compound & symmetry & system & theory & remark & result \\
\hline
Y3Cu4Ga4 & Immm & - & DFT-r2SCAN & - & formation energy per atom -0.48 eV atom⁻¹ \\
In$_{8}$Sn$_{3}$(110) slab & C2/m & 8.7 Å thick film & WC & - & density of states within about 0.2 eV of the Fermi energy 0.371 states/eV per atom \\
Mg$_{2}$Cd$_{3}$Se$_{3}$Te$_{2}$ & Cm & - & DFT-r2SCAN & - & lattice parameter a 7.654 Å; b-axis lattice constant 4.419 Å; lattice constant c 18.16 Å \\
In$_{4}$Al$_{3}$P$_{2}$As$_{5}$ & P1 & neutral antisite As on the Al sublattice ($\mathrm{As_{Al}}$) (next to 4 As), 28 atoms per supercell & DFT-r2SCAN & - & mean radial displacement of the defect's first coordination shell (positive outward) 0.130 Å; greatest distance moved by any host atom 0.183 Å \\
Si2Te & Cmcm & sheet, 3 layers & DFT-r2SCAN & - & computed energy gap 0.00 eV \\
L12 NbIr$_{3}$(311) slab & - & 5.9 Å thick film & DFT-HSE06 & - & work function φ 4.51 eV \\
HgZnO$_{2}$(11$\bar{2}$0) slab & R$\bar{3}$m & 8.0 Å thick film & DFT-r2SCAN & - & VBM depth below vacuum 5.60 eV \\
Rh6Zn5B & Immm & (001) surface, 12.2 Å film & vdW-DF2 & doubtful: it includes the strain energy of another functional's geometry & surface energy σ 0.94 J/m² \\
ScCu$_{2}$InO$_{4}$ & R$\bar{3}$m & - & LAK & - & computed largest energy gap near the Fermi level 1.249 eV; computed ε(lowest unoccupied) − ε(highest occupied) 1.249 eV \\
V$_{4}$Cr(10$\bar{1}$1) slab & R$\bar{3}$m & 10.3 Å thick film & DFT-PBEsol & - & work function φ 3.76 eV \\
Mo2Al & P-3m1 & neutral Al vacancy, 27-atom cell & DFT-PBEsol & - & density of states within about 0.4 eV of the Fermi energy 0.543 states/eV per atom \\
CsAuZnSe$_{2}$ & C2/m & neutral vacancy on the Zn sublattice ($\mathrm{V_{Zn}}$), 30 atoms per supercell & DFT (LDA) & doubtful: the moment doesn't fit the electron count, so bands are partly filled on this k-mesh & total spin magnetic moment of the cell 1.484 μB; max. atomic spin moment m$_{s}$ 0.274 μB \\